Simulation summary

vdW-DF-C09 gives the V<sub>O</sub><sup>×</sup> defect (next to 2 Sn and 1 Zn) in Sn<sub>2</sub>ZnO<sub>3</sub> in #31 (pure-element reservoirs, 24-atom supercell) (remark: doubtful: it includes the strain energy of another functional's geometry) a ΔE<sub>f</sub> of 3.4 eV. r2SCAN-L predicts that the Te<sub>Se</sub><sup>×</sup> defect (site 2 of 4) in HfZrSe<sub>2</sub>Te<sub>2</sub> in #156 (pure-element reservoirs, 48-atom supercell) (remark: doubtful: it includes the strain energy of another functional's geometry) has a ΔE<sub>f</sub> of 0.8 eV. PET-MAD-S 1.6 (machine-learned potential) predicts that the V<sub>Sc</sub><sup>×</sup> defect (14-fold site) in Sc<sub>3</sub>PdAg<sub>2</sub> in #123 (pure-element reservoirs, 24-atom supercell) has a ΔE<sub>f</sub> of 1.9 eV. HSE gives a neutral H interstitial in RbTlC2O6 in R-3 (30-atom cell, from the pure elements) a ΔE<sub>f</sub> of 0.1 eV. r²SCAN gives the Sn<sub>La</sub><sup>×</sup> defect (next to 2 La, 2 Pd and 5 Sn) in La<sub>4</sub>PdSn<sub>3</sub> in #25 (pure-element reservoirs, 32-atom supercell) a ΔE<sub>f</sub> of 2.1 eV. HSE predicts that the V<sub>Ga</sub><sup>×</sup> defect in Ca<sub>3</sub>RhGa<sub>3</sub>Ge<sub>2</sub> in #189 (pure-element reservoirs, 27-atom supercell) (remark: doubtful: it includes the strain energy of another functional's geometry) has a ΔE<sub>f</sub> of 1.7 eV. PET-MAD-S 1.6 (machine-learned potential) gives the V<sub>Ge</sub><sup>×</sup> defect in PdAl<sub>6</sub>Ge<sub>2</sub> in #157 (pure-element reservoirs, 27-atom supercell) a ΔE<sub>f</sub> of 0.2 eV. r²SCAN predicts that the V<sub>Si</sub><sup>×</sup> defect in BaAu<sub>2</sub>GaSi in #129 (pure-element reservoirs, 30-atom supercell) has a ΔE<sub>f</sub> of 0.2 eV. r²SCAN gives the Nb<sub>Cu</sub><sup>×</sup> defect in NbIrCu<sub>4</sub> in #216 (pure-element reservoirs, 24-atom supercell) a ΔE<sub>f</sub> of 1.7 eV. MACE-MPA-0 (machine-learned potential) gives the V<sub>Lu</sub><sup>×</sup> defect (site 4 of 4) in Sr<sub>3</sub>Lu<sub>4</sub>O<sub>9</sub> in #146 (pure-element reservoirs, 32-atom supercell) a ΔE<sub>f</sub> of 11.7 eV. PET-MAD-S 1.6 (machine-learned potential) gives the Sr<sub>i</sub><sup>×</sup> defect in SrPtTeO<sub>6</sub> in #149 (pure-element reservoirs, 27-atom supercell) a ΔE<sub>f</sub> of -2.2 eV. AM05 gives the V<sub>Pb</sub><sup>×</sup> defect (site 1 of 3) in MgPb<sub>3</sub>S<sub>3</sub>Se in #1 (pure-element reservoirs, 32-atom supercell) (remark: doubtful: it includes the strain energy of another functional's geometry) a ΔE<sub>f</sub> of 2.3 eV. AM05 predicts that a neutral Pb vacancy (site 4 of 4) in Pb7Se6Te in P-1 (28-atom cell, from the pure elements) (remark: doubtful: it includes the strain energy of another functional's geometry) has a ΔE<sub>f</sub> of 2.2 eV. GGA-PBEsol predicts that the N<sub>i</sub><sup>×</sup> defect in Ni<sub>6</sub>In<sub>2</sub>N in #123 (pure-element reservoirs, 36-atom supercell) has a ΔE<sub>f</sub> of 2.5 eV. TM predicts that the V<sub>O</sub><sup>×</sup> defect (next to 1 Ir) in Sc<sub>2</sub>IrInO<sub>8</sub> in #65 (pure-element reservoirs, 24-atom supercell) (remark: doubtful: it includes the strain energy of another functional's geometry) has a ΔE<sub>f</sub> of 2.1 eV. GGA-PBEsol predicts that a neutral Ac vacancy in Na2AcYSe4 in P2/m (32-atom cell, from the pure elements) has a ΔE<sub>f</sub> of 8.5 eV.